Simulation summary

- V_Si defect near SiO2-covered Si(001) (model 3), 3.3 Å into the Si from interface 2, Si coordination 4: TASK (remark: one site in one model; a metastable level in HSE06; the defect moves or rebonds away from this site; a nearby site is lower; a lower state of another sort isn't counted; includes a wider rearrangement of the stack; the same calculation in HSE06 missed its lab check) trap energy E_T − E_V for the +1/0 transition, referenced to the Si valence band 0.86 eV